ScAlN2 (C2/m), (010) surface, 4.5 Å film | revPBE (remark: doubtful: it includes the strain energy of another functional's geometry) | specific surface energy: 2.91 J m-2
monoclinic V2TaAsS6 (Cm) | PBE+D3(BJ) | mean interlayer d-spacing: 6.731 Å
hexagonal CsInO2 (P6_3/mmc) | LAK | calculated Eg^dir: 3.003 eV
trigonal Ca2SbCl(11-20) slab (P3m1), 4.6 Å thick film | DFT (LDA) | calculated Eg^dir: 1.416 eV
orthorhombic LaZn2(1 1 0) slab (Imma), 5.9 Å thick film | DFT-PBEsol | vacuum work function: 3.32 eV
trigonal NiZnInSb(11-20) slab (P3m1), 4.2 Å thick film | DFT-PBE | vacuum work function: 4.31 eV
ordered Hf0.5Zr0.5O2, film with its surfaces parallel to the (001) planes, ~8 Å slab cut parallel to the {101} planes of the tetragonal parent structure | HSE06@PBE | calculated Eg^dir: 5.136 eV
β-trisilicon tetranitride, O(N) (site 1 of 2), 1/16 substitution | MACE-MPA-0 (machine-learned potential) | substitution energy E_sub: -1.96 eV
AlGa2B3N6 (Cm) | mBJ (remark: doubtful) | conduction-band effective mass: 0.47 m_e
beta-trilithium phosphate, Na(Li) (site 1 of 2), 1/12 substitution | DFT-r2SCAN (remark: doubtful: it includes the strain energy of another functional's geometry) | substitution energy E_sub: 0.72 eV
orthorhombic caesium triiodide(0 0 1) slab (Pnma), 10.1 Å thick film | DFT-r2SCAN | E_vac − E_VBM: 6.17 eV
rhombohedral SbFeO3 (R3m) | DFT (LDA) | largest on-site spin moment: 3.836 μ_B
monoclinic ordered Ga0.2Al0.8N (C2/m), neutral N(i), 30-atom supercell, referenced to the pure elements | PBE+D3(BJ) (remark: doubtful: it includes the strain energy of another functional's geometry) | ΔEf: 4.36 eV
alpha-lead monoxide, 2D sheet, 4L | HSE06@PBE | E_vac − E_VBM: 4.81 eV
NiClBr (R3m), sheet, 2 layers | DFT-HSE06 (remark: doubtful) | E_vac − E_VBM: 6.79 eV
rhombohedral ordered In0.5Al0.5Sb(11-20) slab (R3m), 4.5 Å thick film | DFT-PBE | electron affinity (EA): 3.77 eV
tetragonal IrRu2NiGe2(0 0 1) slab (P-4m2), 6.2 Å thick film | DFT-PBEsol | density of states N(E) averaged over approximately EF ± 0.2 eV: 1.427 states/eV per atom
Ag2PdH4 (I4/mmm) | DFT-PBE | density of states N(E) averaged over approximately EF ± 0.4 eV: 0.043 states/eV per atom | highest Gamma-point phonon wavenumber of the calculated cell: 1667 cm^-1
hcp nickel(0001) slab (P6_3/mmc), 4.1 Å thick film | DFT (LDA) | specific surface energy: 2.37 J m-2 [measured: Ni (Fm-3m): mean surface energy = 2.28 J/m² (crystal-vapor)]
Sn3S4Se2 (C2/m), sheet, 1 layer | DFT-PBE | electron affinity (EA): 5.17 eV
GeAsSe, neutral Se-on-Ge antisite (site 1 of 2) in a sheet, 24-atom cell | PBE+D3(BJ) (remark: doubtful) | electron affinity (EA): 4.07 eV
Ir7Pt (Cmmm), neutral Pt vacancy, 32-atom cell, Ir-rich | DFT-PBEsol | ΔEf: 1.84 eV
Mo4S5Se3 (P3m1), Bi substituting for S (site 5 of 5), 1 in 15 | PBE+D3(BJ) (remark: doubtful) | net magnetic moment of the simulation cell (spin only): 0.439 μ_B | largest on-site spin moment: 0.063 μ_B
cubic cadmium(II) sulfide(1 1 0) slab (F-43m), 12.6 Å thick film | PBE+D3(BJ) | E_vac − E_VBM: 6.00 eV [measured: CdS (phase not stated): ionisation energy = 6.7 eV (single crystal, (110) face, 1x1 surface)]